Simulation summary

Zr3N4 in Pnma, interstitial Co | r2SCAN meta-GGA (remark: may include the filling of a band) | binding energy of an extra cobalt atom to the host lattice: -2.04 eV
WO3 in P21/c | an optimally tuned hybrid (PBE-based) | tuned SR EXX fraction: 21.7 % | spread of the WF selected for tuning: 1.13 Å²
hafnon (hafnium(IV) silicate), (100) face | the study of adsorption in HSE06 (starting from r2SCAN+rVV10's structures) | HSE06 adsorption energy of H: 1.73 eV
V4Nb4SnBa7O24 in C2 | HSE06 hybrid DFT | ρ_calc: 6.45 g/cm3 | formation energy with respect to competing phases: 30 meV per atom